Simulation summary

## K2CaSc2S5 (space group Cm)
r2SCAN+rVV10 results
E_f: -2.06 eV/atom

## ZnFe₂Ti₆ (space group #139)
r2SCAN+rVV10 results
E_f: -0.13 eV/atom

## Mg2In3 (space group P4/m)
r2SCAN results
E_f: -0.10 eV/atom

## CuZrGe (space group #62)
r2SCAN results
E_f: -0.64 eV/atom

## ScCm3O6 (space group P21/c)
r2SCAN results
E_f: -3.54 eV/atom

## YTaO₆Te (space group #4)
PBE results
E_f: -2.44 eV/atom

## InPd₂Np₂ (space group #127)
r2SCAN results
E_f: -0.68 eV/atom

## K2TiSe3 (space group Cmc21)
PBE results
E_f: -1.25 eV/atom

## CdBiCsTe₃ (space group #63)
HSE06 results
E_f: -0.66 eV/atom

## CrCs₅S₄ (space group #137)
PBE results
E_f: -0.93 eV/atom

## RhCuRb₂Cl₆ (space group #225)
r2SCAN+rVV10 results
E_f: -1.46 eV/atom

## MoSi2-type Pd₂Hf
r2SCAN results
E_f: -0.82 eV/atom

## NaCr3O8 (space group C2/m)
PBE results
E_f: -1.90 eV/atom

## Au₃La₃As₄ (space group #12)
r2SCAN+rVV10 results
E_f: -1.09 eV/atom

## ReBaN₃ (space group #63), spin polarisation off
PBE results
E_f: -0.40 eV/atom

## MnGa2S4 (space group Pna21)
r2SCAN results
E_f: -0.91 eV/atom

## LuHoS₃ (space group #63)
r2SCAN+rVV10 results
E_f: -2.38 eV/atom

## Al₂Ti (space group #65)
r2SCAN results
E_f: -0.47 eV/atom

## Ir₃Mg (space group #221)
r2SCAN results
E_f: -0.14 eV/atom

## LiMn4AsTe3 (space group P2221)
r2SCAN+rVV10 results
E_f: -0.60 eV/atom

## ReTiSr₂O₆ (space group #87)
r2SCAN+U results
E_f: -2.94 eV/atom

## CuBiF₆ (space group #84)
r2SCAN results
E_f: -2.09 eV/atom

## Cs3GdBr2Cl4 (space group C2/c)
PBE results
E_f: -2.11 eV/atom

## ordered Mg₀.₇₅Cd₀.₂₅S (space group #166)
HSEsol results
E_f: -1.38 eV/atom